Calculated properties

Crystal & Space group & Case & Method & Remark & Result & observed \\
\hline
GaGeSb2 & R-3m & - & optB88-vdW & - & lowest zone-center optical phonon frequency (negative if imaginary) 79.05 cm-1 & - \\
SrSn5 & P6/mmm & - & RPA@r2SCAN & doubtful: it includes the strain energy of another functional's geometry & formation energy from the elements -0.24 eV atom⁻¹ & - \\
TaIr & Cmmm, No. 65 & - & GGA-PBEsol & - & lowest zone-center optical phonon frequency (negative if imaginary) 44.36 cm-1 & - \\
iron disilicide (FeSi$_2$) & Fm-3m, No. 225 & - & HSE & - & formation energy from the elements 0.22 eV atom⁻¹ & FeSi2 (β-lebeauite, Cmce): formation enthalpy = -19.4 kcal/mol (298 K) \\
HfZrTa2Si2 & I4mm & - & GGA-PBEsol & - & incompressibility 169 GPa & - \\
InB$_4$N$_5$ & Imm2, No. 44 & under an applied pressure of 4.5 GPa & GGA-PBEsol & - & lowest zone-center optical phonon frequency (negative if imaginary) 158.9 cm-1; lattice thermal conductivity at 300 K, averaged over x, y and z 84.55 W/mK; κ$_l$,avg (300 K, no isotope scattering) 91.06 W/mK & - \\
LiFeF$_4$ & Cmmm, No. 65 & - & r2SCAN+rVV10 & - & net spin moment 0.00 μB/atom & - \\
NBrCl & P-1, No. 2 & biaxial ε$_∥$ = +0.8%, (100) plane & HSE06+D3 & - & calculated direct gap E$_g$,dir 3.281 eV & - \\
Cd$_5$S$_4$Se & Cm, No. 8 & +4.5% [010] uniaxial strain & PET-OMat-S (machine-learned potential) & - & E$_{strain}$ 7.919 meV per atom; tension-positive uniaxial stress 2.119 GPa & - \\
Mg2Sc2Cu & I4/mmm & - & r²SCAN & without LO-TO splitting & maximum zone-center phonon frequency (no LO-TO splitting) 266 cm-1 & - \\
AsSeCl & P6$_3$mc, No. 186 & - & PET-MAD-S 1.6+D3(BJ) (machine-learned potential) & - & incompressibility 29 GPa & - \\
Mg$_2$Zn$_3$S$_4$Se & R3m, No. 160 & - & r²SCAN & - & calculated bandgap 2.38 eV & - \\